Within DD-PBE0 on HSE06 geometries, the complex formed by B substituting for Ga and the Ga self-interstitial (B_Ga–Ga_i) in wurtzite gallium nitride in P63mc (charge 0, spin 1/2, about Cs symmetry, nucleus: Ga with 4 N at 1.97 to 2.01 Å, 2.5 Å from the atom with the most spin) is found to have a ⁶⁹Ga nuclear quadrupole coupling eQV_zz/h of 11.7 MHz and a spin density integrated over the atom's Voronoi cell of 0.013 electrons.